{"formula": "corundum (Al2O3)", "case": "Cl–Mg complex (ClO–MgAl)", "xc": "PBE0", "pairing energy (isolated defects minus complex) for Cl_O[+1] + Mg_Al[+1] ⇌ (Cl_O-Mg_Al)[+2] [eV]": 1.01, "pairing energy (isolated defects minus complex) for Cl_O[+1] + Mg_Al[-1] ⇌ (Cl_O-Mg_Al)[0] [eV]": 0.78}
{"formula": "w-AlN", "case": "Ga–S complex (GaAl–SN)", "xc": "PBE0", "pairing energy (isolated defects minus complex) for Ga_Al[0] + S_N[+1] ⇌ (Ga_Al-S_N)[+1] [eV]": 0.13, "pairing energy (isolated defects minus complex) for Ga_Al[0] + S_N[0] ⇌ (Ga_Al-S_N)[0] [eV]": 0.24}